Simulation summary

r2SCAN+rVV10 run on trigonal RuGe20Te2 (P-3m1) finished: shear modulus = 51 GPa, Young's modulus = 125 GPa
r2SCAN+rVV10 run on monoclinic K2Sr14Ge3Te9 (P2) finished: shear modulus = 20 GPa, Young's modulus = 50 GPa
r2SCAN+rVV10 run on Co2ZnGa4Ge (P2) finished: shear modulus = 73 GPa, Young's modulus = 182 GPa
r2SCAN+D4 run on rhombohedral V6MoSe14 (R3) finished: shear modulus = 24 GPa, Young's modulus = 61 GPa
r2SCAN+rVV10 run on triclinic UO2(ClO4)2 (P-1) finished: shear modulus = 12 GPa, Young's modulus = 31 GPa
r2SCAN+rVV10 run on monoclinic K2BiInS4 (P2/c) finished: shear modulus = 27 GPa, Young's modulus = 68 GPa
r2SCAN run on tetragonal ordered Mg0.5Zn0.5S (P-4m2) finished: shear modulus = 27 GPa, Young's modulus = 70 GPa
r2SCAN run on tetragonal NbSiAs (P4/nmm) finished: shear modulus = 103 GPa, Young's modulus = 255 GPa
r2SCAN run on tetragonal Ta3Ru (P4/nmm) finished: shear modulus = 94 GPa, Young's modulus = 251 GPa
r2SCAN run on tetragonal IrPt2Al2 (I4/mmm) finished: shear modulus = 68 GPa, Young's modulus = 185 GPa
r2SCAN+rVV10 run on tetragonal BiScSnO6 (P42nm) finished: shear modulus = 84 GPa, Young's modulus = 220 GPa
r2SCAN run on orthorhombic Zr3AlO (Cmcm) finished: shear modulus = 81 GPa, Young's modulus = 205 GPa